Calculated properties

Crystal & Case & Theory & Remark & Result \\
\hline
a-Si$_{3}$N$_{4}$ surface at coverages of 4.3 nm⁻² for F and 4.3 nm⁻² for NH & reaction MoCl5 → MoCl4* + Cl* (opening one of the surface's Si-N bonds), 1.16 nm² periodic slab, gas held at 10 Pa & transition-state theory on HSE06-D3(BJ)//r²SCAN+rVV10 & r2SCAN+rVV10 missed its lab check on sticking probabilities; its edge-sharing tetrahedra may be unusually reactive; one patch of a glass that a learned potential made; the slab has a lower form; with estimated vibrations & log10(k/s⁻¹) from the adsorbed state at 250 °C 8.9 \\
clean Ru(0001) & reaction Ru(cymene)(chd) → Ru(cymene)* + chd* (Ru(cymene)(chd) = (1,3-cyclohexadiene)(p-cymene)ruthenium) at a full inhibitor layer of butanethiol (bound by BuSH → C4H9S* + ½ H2; 5.7 per nm²), less one molecule per cell,, 1.57 nm² periodic slab, gas held at 10 Pa & transition-state theory on optB88-vdW//r²SCAN+rVV10 & not checked against measurements; from a constrained structure, not a true saddle; with estimated vibrations & log10(k/s⁻¹) from the adsorbed state at 250 °C -46.2 \\
a-SiO$_{2}$ with a surface OH coverage of 4.1 per nm² & reaction [C2H3O2]* + HfCp(NMe2)3 → NMe2* + [C2H3O2]Hf(C5H5)(NMe2)2 (HfCp(NMe2)3 = (cyclopentadienyl)tris(dimethylamido)hafnium) at a full inhibitor layer of acetic acid (bound by AcOH + OH* → C2H3O2* + H2O; 3.4 per nm²), 1.45 nm² periodic slab, gas held at 10 Pa & transition-state theory on rev-vdW-DF2//r²SCAN+rVV10 & not checked against measurements; an unconfirmed saddle; one patch of a glass that a learned potential made; the slab has a lower form; with estimated vibrations & log10(k/s⁻¹) from the adsorbed state at 250 °C -0.9 \\
a-HfO$_{2}$ with a surface OH coverage of 6.7 per nm² & reaction [C4H9O3P]H* + HfCl4 → [C4H9O3P]HfCl3* + HCl at a full inhibitor layer of butylphosphonic acid (bound by BuPO3H2 + OH* → PC4H10O3* + H2O; 3.3 per nm²), less one molecule per cell,, 1.19 nm² periodic slab, gas held at 10 Pa & transition-state theory on HSE06-D3(BJ)//r²SCAN+rVV10 & not checked against measurements; one patch of a glass that a learned potential made; the reference layer relaxed to a lower form; with estimated vibrations & log10(k/s⁻¹) from the adsorbed state at 250 °C 3.8 \\
clean Cu(111) & reaction SiMe2(C2H4CF3)(NMe2) → SiMe2(C2H4CF3)* + NMe2* (SiMe2(C2H4CF3)(NMe2) = (dimethylamino)dimethyl(3,3,3-trifluoropropyl)silane), 0.88 nm² periodic slab, gas held at 10 Pa & transition-state theory on optB88-vdW//r²SCAN+rVV10 & r2SCAN+rVV10 missed its lab check on sticking probabilities; crowded by its periodic images; with estimated vibrations & log10(k/s⁻¹) from the adsorbed state at 250 °C -4.1 \\
bare TiSi$_{2}$(001) in the C54 phase & reaction [C5H4N]* + Hf(NMe2)4 → NMe2* + [C5H4N]Hf(NMe2)3* (Hf(NMe2)4 = tetrakis(dimethylamido)hafnium) at a full inhibitor layer of pyridine (bound by pyridine → C5H4N* + H*; 3.8 per nm²), 1.57 nm² periodic slab, gas held at 10 Pa & transition-state theory on rev-vdW-DF2//r²SCAN+rVV10 & not checked against measurements; from a constrained structure, not a true saddle; the slab has a lower form; with estimated vibrations & log10(k/s⁻¹) from the adsorbed state at 250 °C -25.8 \\
bare TiN(100) & reaction [C4H9S]* + Mo(C6H6)2 → [C4H9S]Mo(C6H6)* + C6H6 at a full inhibitor layer of butanethiol (bound by BuSH → C4H9S* + ½ H2; 5.6 per nm²), less one molecule per cell,, 1.78 nm² cell, gas at 10 Pa & transition-state theory on optB88-vdW//r²SCAN+rVV10 & not checked against measurements; from a constrained structure, not a true saddle; the reference layer relaxed to a lower form; with estimated vibrations & log10(k/s⁻¹) from the adsorbed state at 250 °C -21.6 \\
a-Al$_{2}$O$_{3}$ with a surface OH coverage of 7.2 per nm² & reaction OH* + EtSH → SEt* + H2O (EtSH = ethanethiol), 1.11 nm² periodic slab, gas held at 10 Pa & transition-state theory on ωB97M-V//r²SCAN+rVV10 & r2SCAN+rVV10 missed its lab check on sticking probabilities; an unconfirmed saddle; one patch of a glass that a learned potential made; other bonds change too; the slab has a lower form; with estimated vibrations & log10(k/s⁻¹) from the adsorbed state at 250 °C 5.1 \\
clean W(110) & reaction MoO2Cl2 → MoOCl2* + O* at a full inhibitor layer of acetic acid (bound by AcOH → C2H3O2* + ½ H2; 7.4 per nm²), 1.48 nm² periodic slab, gas held at 10 Pa & transition-state theory on rev-vdW-DF2//r²SCAN+rVV10 & not checked against measurements; from a constrained structure, not a true saddle; the adsorbed precursor is ionized, so this holds only at about one per cell; the inhibitors move aside, over an unknown barrier; the top may be a constrained point on the way into the layer; with estimated vibrations & log10(k/s⁻¹) from the adsorbed state at 400 °C -7.1 \\
clean Mo(110) & reaction [C4H9S]* + Mo(NtBu)2(NMe2)2 → NMe2* + [C4H9S]Mo(NtBu)2(NMe2) (Mo(NtBu)2(NMe2)2 = bis(tert-butylimido)bis(dimethylamido)molybdenum) at a full inhibitor layer of butanethiol (bound by BuSH → C4H9S* + ½ H2; 5.9 per nm²), 1.54 nm² periodic slab, gas held at 10 Pa & transition-state theory on optB88-vdW//r²SCAN+rVV10 & not checked against measurements; a surface atom is drawn up, over an unknown barrier; an inhibitor lifts off the surface, over an unknown barrier; from a constrained structure, not a true saddle; with estimated vibrations & log10(k/s⁻¹) from the adsorbed state at 250 °C -69.0 \\
a-TiO$_{2}$ with a surface OH coverage of 4.1 per nm² & reaction O-H* + Ru(C6H6)(chd) → O-Ru(chd)(C6H6·H)* (Ru(C6H6)(chd) = (benzene)(1,3-cyclohexadiene)ruthenium), 1.46 nm² periodic slab, gas held at 10 Pa & transition-state theory on rev-vdW-DF2//r²SCAN+rVV10 & this method missed its lab check on sticking probabilities; a lower path may exist; one patch of a glass that a learned potential made; with estimated vibrations & log10(k/s⁻¹) from the adsorbed state at 250 °C -0.1 \\
monoclinic ZrO$_{2}$($\bar{1}$11), hydroxylated (4.5 bridging OH per nm²) & reaction O-H* + MoCl5 → O-MoCl4* + HCl at a full inhibitor layer of butanethiol (bound by BuSH + OH* → C4H9S* + H2O; 3.0 per nm²), less one molecule per cell,, 1.33 nm² periodic slab, gas held at 10 Pa & transition-state theory on HSE06-D3(BJ)//r²SCAN+rVV10 & not checked against measurements; from a constrained structure, not a true saddle; the true top may be higher; with estimated vibrations & log10(k/s⁻¹) from the adsorbed state at 400 °C 1.8 \\
bare WC(0001), ending in W & reaction SiMe3(NMe2) → SiC4H12N* + CH3* (SiMe3(NMe2) = (dimethylamino)trimethylsilane), 0.88 nm² periodic slab, gas held at 10 Pa & transition-state theory on optB88-vdW//r²SCAN+rVV10 & r2SCAN+rVV10 missed its lab check on sticking probabilities; a lower, reacted state exists; with estimated vibrations & log10(k/s⁻¹) from the adsorbed state at 250 °C 4.1 \\
clean Co(0001) & reaction Hacac → acac* + H* (by O-H scission; Hacac = acetylacetone (enol)), 0.84 nm² periodic slab, gas held at 10 Pa & transition-state theory on rev-vdW-DF2//r²SCAN+rVV10 & this method missed its lab check on sticking probabilities; with estimated vibrations & log10(k/s⁻¹) from the adsorbed state at 250 °C 8.4 \\
amorphous WO$_{3}$ surface bearing 4.1 OH groups per square nanometer, a model of the native oxide on W metal & reaction Hf(NMe2)4 → HfC8H24N4(H2)* (in which the surface's O-H bond parts, with what it took from the surface in brackets; Hf(NMe2)4 = tetrakis(dimethylamido)hafnium) at a full inhibitor layer of acetic acid (bound by AcOH + OH* → C2H3O2* + H2O; 3.4 per nm²), less one molecule per cell,, 1.46 nm² periodic slab, gas held at 10 Pa & transition-state theory on optB88-vdW//r²SCAN+rVV10 & not checked against measurements; one patch of a glass that a learned potential made; with estimated vibrations & log10(k/s⁻¹) from the adsorbed state at 250 °C 6.0 \\